Simulation summary

When the AgBaGaMg (11-20) surface (R3m) (9.4 Å thin film) is calculated with HSE03+SOC (remark: doubtful: it includes the strain energy of another functional's geometry), the specific surface energy is 0.59 J/m^2.